Computed values

We ran HSE on Li incorporated on the Au sublattice in trigonal YAuSi [P31m] (1 out of 9) and found that its substitution energy is 0.2 eV. When the orthorhombic Rb₂TeSe₂(110) surface [Cmc2₁] (12.7 Å thin film) is calculated with HSE, the electron affinity is 2.5 eV. We ran GGA-PBEsol on the orthorhombic ordered HgSe₀.₆Te₀.₄(010) surface [Imm2] (11.1 Å thin film) and found that its electron affinity is 4.8 eV. When a neutral P monovacancy (next to 3 Al and 1 In) in triclinic In₄Al₃P₂As₅ [P1] (28-atom supercell) is calculated with GGA-PBEsol (remark: doubtful), the net spin moment of the cell is 0.105 μB and the largest spin moment on one atom is 0.011 μB. When the orthorhombic La₃Cu(100) surface [Pnma] (7.0 Å thin film) is calculated with MACE-MPA-0 (machine-learned potential), the surface energy is 0.7 J/m². When the orthorhombic Pt₆NiZn₂(010) surface [Fmmm] (11.2 Å thin film) is calculated with GGA-PBEsol, the density of states within about 0.2 eV of the Fermi level is 0.967 states/eV per atom, the spin polarisation near the Fermi level is -15.88 % and the largest spin moment on one atom is 0.552 μB. When a neutral Sr monovacancy in tetragonal Sr₂Pt₄Zn₃In [P4̄m2] (30-atom supercell) is calculated with r²SCAN, the mean outward shift of the defect site's first shell of neighbours is -0.024 Å and the largest shift of a host atom is 0.103 Å. When the (110) surface of FePt4Zn [P4/mmm] (5.8 Å film) is calculated with r²SCAN, the density of states within about 0.2 eV of the Fermi level is 0.760 states/eV per atom, the spin polarisation near the Fermi level is -26.65 % and the largest spin moment on one atom is 3.470 μB. We ran PET-OMAD-S (machine-learned potential) on monoclinic Y₃Sc₃C₂ [C2] and found that its energy of formation is -0.3 eV per atom. When neutral Se on the Cu site in cubic Ba₄Cu₃O₆Se [Im3̄m] (28-atom supercell) is calculated with AM05, the density of states within about 0.4 eV of the Fermi level is 0.185 states/eV per atom. We ran GGA-PBEsol on tetragonal Hf₄NbN₅ [I4/m] (remark: without LO-TO splitting) and found that its top optical phonon is 568 cm⁻¹. We ran GGA-PBEsol on tetragonal TiV₂Ag₄ [I4mm] and found that its density of states within about 0.4 eV of the Fermi level is 1.004 states/eV per atom, its spin polarisation near the Fermi level is 29.98 % and its largest spin moment on one atom is 1.726 μB. When neutral Mg on the Pd site (site 1 of 3) in rhombohedral Mg₂Pd₃Sn₂ [R3m] (28-atom supercell) is calculated with r²SCAN, the density of states within about 0.4 eV of the Fermi level is 0.366 states/eV per atom. When Cd incorporated on the Al sublattice in orthorhombic alumina [Pbcn] (1 out of 16) is calculated with PBEsol+D3(BJ), the net spin moment of the cell is 1 μB and the largest spin moment on one atom is 0.178 μB. We ran r²SCAN on Sc10CoNi [P-1] and found that its mean distance from Ni to its 8 nearest neighbours is 2.737 Å. We ran r²SCAN on the trigonal RbLi₂AcBi₂(112̄0) surface [P3̄m1] (4.9 Å thin film) and found that its surface energy is 0.5 J/m².